Computed values

With r2SCAN+rVV10 with HSE06 band edges, we obtain for the antifluorite lithium oxide (111)/cubic gallium nitride (111)A interface a VBM of Li2O relative to GaN of -1.65 eV and a CBM of Li2O relative to GaN of 2.02 eV.

With r2SCAN+rVV10 with HSE06 band edges, we obtain for P42/mnm SnO2(100) on R-3c Al2O3(0001) a VBM of SnO2 relative to Al2O3 of -1.44 eV and a CBM of SnO2 relative to Al2O3 of -6.78 eV.

With r2SCAN+rVV10 with HSE06 band edges, we obtain for the cubic barium fluoride (111)/wurtz-kesterite Ag2ZnSiS4(010) interface a VBM of BaF2 relative to Ag2ZnSiS4 of -3.37 eV and a CBM of BaF2 relative to Ag2ZnSiS4 of 2.48 eV.

Calculations on the trigonal hafnium disulfide (0001)/monoclinic zirconium trisulfide (001) interface with r2SCAN+rVV10 with HSE06 band edges yield a VBM of HfS2 relative to ZrS3 of -0.104 eV and a CBM of HfS2 relative to ZrS3 of -0.224 eV.

With r2SCAN+rVV10 with HSE06 band edges, we obtain for I4/m XeIF7(112) on Fm-3m ZrO2(110) a VBM of XeIF7 relative to ZrO2 of -0.639 eV and a CBM of XeIF7 relative to ZrO2 of -0.942 eV.

With r2SCAN+rVV10 with HSE06 band edges, we obtain for Fm-3m MgO(100) on Pnma LaYO3(100) a VBM of MgO relative to LaYO3 of 0.298 eV and a CBM of MgO relative to LaYO3 of 0.635 eV.

Calculations on Amm2 KNbO3(100) on Pm-3m SrZrO3(100) with r2SCAN+rVV10 with HSE06 band edges yield a VBM of KNbO3 relative to SrZrO3 of -1.31 eV and a CBM of KNbO3 relative to SrZrO3 of -2.87 eV.

Calculations on the monoclinic scandium niobate (010)/tetragonal barium trisulfide (001) interface with r2SCAN+rVV10 with HSE06 band edges yield a VBM of ScNbO4 relative to BaS3 of -2.20 eV and a CBM of ScNbO4 relative to BaS3 of 0.486 eV.

With r2SCAN+rVV10 with HSE06 band edges, we obtain for the rock-salt potassium fluoride (100)/tetragonal KInTe2(110) interface a VBM of KF relative to KInTe2 of -4.00 eV and a CBM of KF relative to KInTe2 of 2.79 eV.

With r2SCAN+rVV10 with HSE06 band edges, we obtain for the trigonal magnesium bromide (0001)/rhombohedral NaInSe2(01-12) interface a VBM of MgBr2 relative to NaInSe2 of -1.36 eV and a CBM of MgBr2 relative to NaInSe2 of 2.32 eV.

Calculations on P21/c LaTaO4(001) on P2/c GdTaO4(001) with r2SCAN+rVV10 with HSE06 band edges (remark: 4f levels left out) yield a VBM of LaTaO4 relative to GdTaO4 of 0.476 eV and a CBM of LaTaO4 relative to GdTaO4 of -0.128 eV.

Calculations on the monoclinic bismuth dioxide (11-1)/rhombohedral silver indium oxide (01-12) interface with r2SCAN+rVV10 with HSE06 band edges yield a VBM of BiO2 relative to AgInO2 of -0.562 eV and a CBM of BiO2 relative to AgInO2 of 0.129 eV.